Simulation summary

Task: estimate the HSE06 on r²SCAN geometries result for an O atom (bonded to 1 Ga and 2 Zn at 1.86 to 1.98 Å) in amorphous InGaZnO4 (defect-free, quenched sample 6) (remark: such values missed their lab check; a learned potential made the glass).
Answer: quadrupole coupling C_Q of ¹⁷O -3.41 MHz

Q: What does LAK on r²SCAN geometries give for an O atom (bonded to 1 In and 2 Zn; 2.78 Å from the defect) at an O vacancy holding one H (charge +1; as H on metal; the missing O was bonded to 1 Ga and 3 Zn; nearest metals Zn at 1.7 Å, Zn at 1.9 Å, Zn at 2.1 Å, Ga at 2.7 Å and In at 3.5 Å) in non-crystalline In–Ga–Zn oxide with [In]:[Ga]:[Zn] = 1:2:1 (remark: such values missed their lab check; a learned potential made the glass)?
A: The quadrupole coupling C_Q of ¹⁷O is 4.55 MHz.

Q: What does LAK on r²SCAN geometries give for an O atom (bonded to 2 In; 3.81 Å from the defect) at an O vacancy (charge 0; the missing O was bonded to 3 In; nearest metals In at 1.8 Å, In at 2.0 Å, In at 2.0 Å, Ga at 3.2 Å and In at 3.6 Å) in a-InGaO (In:Ga = 1:1) (remark: such values missed their lab check; a learned potential made the glass)?
A: The quadrupole coupling C_Q of ¹⁷O is 5.29 MHz.

Q: What does r²SCAN give for an O atom (bonded to 2 Ga and 1 Zn at 1.86 to 1.92 Å) in amorphous In-Ga-Zn oxide (In:Ga:Zn = 1:1:2) (defect-free, quenched sample 4) (remark: such values missed their lab check; a learned potential made the glass)?
A: The quadrupole coupling C_Q of ¹⁷O is 3.56 MHz and the field-gradient asymmetry η is 0.74.

Q: What does LAK on r²SCAN geometries give for an O atom (bonded to 2 In and 2 Ga; to 1 In and 2 Ga without the defect; 2.58 Å from the defect) at an O vacancy holding one H (charge -1; as H on metal; the missing O was bonded to 3 In and 1 Ga; nearest metals In at 1.7 Å, Ga at 2.2 Å, In at 2.2 Å, Ga at 2.5 Å and Ga at 3.5 Å) in amorphous In-Ga oxide (In:Ga = 2:1) (remark: such values missed their lab check; a learned potential made the glass; metals trap two of the electrons, and in HSE06 such forms are almost never as stable as charge +1; the sign means little, as η is near 1)?
A: The quadrupole coupling C_Q of ¹⁷O is 2.38 MHz.

Task: estimate the HSE06 on r²SCAN geometries result for an O atom (bonded to 2 In and 1 Zn; 3.46 Å from the defect) at an O vacancy holding one H (charge -1; as H on metal; the missing O was bonded to 2 In and 1 Ga; nearest metals Ga at 1.5 Å, In at 1.7 Å, In at 2.3 Å, Ga at 3.8 Å and In at 3.9 Å) in amorphous In-Ga-Zn oxide (In:Ga:Zn = 2:1:1) (remark: such values missed their lab check; a learned potential made the glass; metals trap two of the electrons, and in HSE06 such forms are almost never as stable as charge +1; the sign means little, as η is near 1).
Answer: quadrupole coupling C_Q of ¹⁷O -4.06 MHz

Task: estimate the HSE06 on r²SCAN geometries result for an O atom (bonded to 1 In, 1 Ga and 2 Zn; 3.45 Å from the defect) at interstitial H (charge +1; as a hydroxyl; nearest metals Zn at 2.5 Å, In at 2.7 Å, Ga at 2.8 Å, Ga at 3.0 Å and In at 3.1 Å) in non-crystalline In–Ga–Zn oxide with [In]:[Ga]:[Zn] = 3:1:2 (remark: such values missed their lab check; a learned potential made the glass; the structure isn't a minimum in HSE06).
Answer: quadrupole coupling C_Q of ¹⁷O -3.62 MHz

Q: What does HSE06 on r²SCAN geometries give for an O atom (bonded to 3 In and 1 Ga at 1.88 to 2.58 Å) in non-crystalline In–Ga–Zn oxide with [In]:[Ga]:[Zn] = 4:1:1 (defect-free, melt-quenched sample 3) (remark: such values missed their lab check; a learned potential made the glass)?
A: The quadrupole coupling C_Q of ¹⁷O is -3.71 MHz.